Calculated properties

amorphous Ge$_{0.6}$Hf$_{0.4}$O$_{1.22}$N$_{0.52}$ in contact with 4H-SiC
functional: r²SCAN with hybrid band edges
remark: a learned potential made the glass; this method failed a lab check: barrier for electrons
electron barrier: 0.391 eV

SrP(10$\bar{1}$0)/CuInS$_{2}$(101)
functional: r²SCAN+rVV10 with HSE06 band edges
valence offset (film less substrate): 0.34 eV
conduction offset (film less substrate): 0.29 eV

tellurium replacing germanium at the interface between NiGe(001) and Ge(001), sheet concentration of 1.03×10¹⁴ atoms/cm²
functional: DFT-HSE06
remark: the contact is strongly strained; an idealized interface; the same calculation in r2SCAN failed its lab check
energy relative to the main interface site (in place of Ge, in the interior of Ge): 2.56 eV
energy relative to the main interface site (in place of Ge, in the third atomic layer of Ge): 0.75 eV
energy relative to the main interface site (in place of Ge, in the first atomic layer of Ge): 0.10 eV
energy relative to the main interface site (in place of Ge, in the third atomic layer of NiGe): 0.00 eV
energy relative to the main interface site (in place of Ge, in the interior of NiGe): 1.28 eV

amorphous SiO$_{0.8}$N$_{0.8}$ in contact with 4H-SiC
functional: r²SCAN with hybrid band edges
remark: a learned potential made the glass
hole barrier: 0.931 eV